Computed values

IrFeRuSi(110) (space group F-43m), d_slab = 4.2 Å | r2SCAN | work function: 4.8 eV
HgK2GeSe4 (space group I-42m) | GW (G₀W₀@PBEsol) | calculated smallest direct gap: 2.774 eV